DFT results

## TaOIBrCl in C2/m
r2SCAN+rVV10 results
hole effective mass along b: 0.81 mₑ
hole effective mass at 17° from the normal to the bc plane: 3.3 mₑ
effective mass of holes at 17° to the c-axis: 12 mₑ

## RbIrF6 in P-1
r²SCAN results
hole effective mass along a direction 6° from [111]: 41 mₑ

## Na3MgIn3Cl8 (sodium magnesium indium chloride) in R-3m
r2SCAN+rVV10 results
valence-band hole effective mass within the ab plane: 4.3 mₑ
hole effective mass along the c axis: 0.53 mₑ

## AgBS2 in R3c
r²SCAN results
valence-band hole effective mass within the ab plane: 2.4 mₑ
hole effective mass along the c axis: 3.3 mₑ

## NaPbScF6 (sodium lead scandium fluoride) in P-31c
r²SCAN results
valence-band hole effective mass within the ab plane: 1.5 mₑ
hole effective mass along the c axis: 1.1 mₑ

## C14H18ClN3O4 in P-1
r2SCAN+rVV10 results
hole band mass in a direction inclined at 9° to [100]: 12 mₑ

## BaYAuS3 (barium yttrium gold sulfide) in Cmcm
r²SCAN results
a-axis hole mass mh,a: 0.52 mₑ
hole effective mass along the c axis: 1.3 mₑ
hole effective mass along b: 2.8 mₑ

## CaIn2Te4 (calcium indium telluride) in Cccm
r2SCAN+rVV10 results
hole effective mass along b: 0.36 mₑ
hole effective mass along the c axis: 0.67 mₑ
a-axis hole mass mh,a: 0.88 mₑ

## SrBiF5 (strontium bismuth fluoride) in Pbcm
r²SCAN results
hole effective mass along the c axis: 3.4 mₑ
hole effective mass along b: 13 mₑ
a-axis hole mass mh,a: 21 mₑ

## Ca2ThH8 (calcium thorium hydride) in Immm
r²SCAN results
a-axis hole mass mh,a: 0.34 mₑ
hole effective mass along b: 0.72 mₑ
hole effective mass along the c axis: 1.7 mₑ

## CuSnSeF in P4/nmm
r²SCAN results
valence-band hole effective mass within the ab plane: 0.48 mₑ
hole effective mass along the c axis: 6.6 mₑ

## Li2AgCrCl6 (lithium silver chromium chloride) in R3
r2SCAN+U results
valence-band hole effective mass within the ab plane: 5.8 mₑ
hole effective mass along the c axis: 5.6 mₑ

## BaHfSi2O7 in C2
r²SCAN results
hole effective mass along a direction 16° from [101]: 1.8 mₑ
hole effective mass along b: 3.2 mₑ
hole effective mass along a direction 7° from [10−1]: 10 mₑ

## NaBaPaO4 (sodium barium protactinium oxide) in Imma
r²SCAN results
a-axis hole mass mh,a: 5.9 mₑ
hole effective mass along the c axis: 20 mₑ
hole effective mass along b: 21 mₑ

## MgCdO2 (magnesium cadmium oxide) in R3m
r²SCAN results
valence-band hole effective mass within the ab plane: 1.6 mₑ
hole effective mass along the c axis: 26 mₑ

## Ca3TeO4Br2 in Amm2
r²SCAN results
hole effective mass along b: 2.4 mₑ
a-axis hole mass mh,a: 2.8 mₑ
hole effective mass along the c axis: 11 mₑ